{"compound": "BaPtCd", "space_group": "P-6m2", "method": "MACE-MPA-0 (machine-learned potential)", "remark": "without LO-TO splitting", "maximum zone-center phonon frequency (no LO-TO splitting) [cm⁻¹]": 134}
{"compound": "Ga5AlAs6", "space_group": "Cm", "method": "PET-OMat-S (machine-learned potential)", "remark": "without LO-TO splitting", "maximum zone-center phonon frequency (no LO-TO splitting) [cm⁻¹]": 350}
{"compound": "Cu2PbGeS4", "space_group": "I-4", "system": "+2.4% biaxial strain in (001), no Poisson relaxation", "method": "r²SCAN", "remark": "without LO-TO splitting", "maximum zone-center phonon frequency (no LO-TO splitting) [cm⁻¹]": 320}
{"compound": "InGaN2", "space_group": "P3m1", "method": "GGA-PBEsol", "remark": "without LO-TO splitting", "maximum zone-center phonon frequency (no LO-TO splitting) [cm⁻¹]": 646}
{"compound": "rhombohedral germanium(II) telluride", "system": "biaxial ε_∥ = -1.5%, (0001) plane", "method": "MACE-MPA-0 (machine-learned potential)", "remark": "without LO-TO splitting", "maximum zone-center phonon frequency (no LO-TO splitting) [cm⁻¹]": 149, "lab value": "unstrained GeTe (rhombohedral, R3m): highest zone-centre phonon 122 cm⁻¹ (A1 mode, Raman)"}
{"compound": "InAlAsSb", "space_group": "R3m", "system": "uniaxial [0001] strain of -1.5%", "method": "PET-OMAD-S (machine-learned potential)", "remark": "without LO-TO splitting", "maximum zone-center phonon frequency (no LO-TO splitting) [cm⁻¹]": 347}
{"compound": "CdI2-type hafnium(IV) selenide", "system": "uniaxially strained by -1.5% along [11-20], zero transverse strain", "method": "rev-vdW-DF2", "remark": "without LO-TO splitting", "maximum zone-center phonon frequency (no LO-TO splitting) [cm⁻¹]": 227}
{"compound": "TaSiC2", "space_group": "Pm", "method": "MACE-MPA-0 (machine-learned potential)", "remark": "without LO-TO splitting", "maximum zone-center phonon frequency (no LO-TO splitting) [cm⁻¹]": 694}
{"compound": "In4PAsSb2", "space_group": "P3m1", "method": "PET-MAD-S 1.6 (machine-learned potential)", "remark": "without LO-TO splitting", "maximum zone-center phonon frequency (no LO-TO splitting) [cm⁻¹]": 302}
{"compound": "rock-salt VC", "space_group": "Fm-3m", "method": "GFN1-xTB (tight binding)", "remark": "without LO-TO splitting", "maximum zone-center phonon frequency (no LO-TO splitting) [cm⁻¹]": 432}
{"compound": "Na2NiO2", "space_group": "Immm", "system": "uniaxial [100] strain of +2%", "method": "PET-MAD-S 1.6 (machine-learned potential)", "remark": "without LO-TO splitting", "maximum zone-center phonon frequency (no LO-TO splitting) [cm⁻¹]": 614}
{"compound": "barium hydride iodide", "space_group": "P4/nmm", "system": "[100]–[001] shear strain: +1.12%", "method": "LDA", "remark": "without LO-TO splitting", "maximum zone-center phonon frequency (no LO-TO splitting) [cm⁻¹]": 818}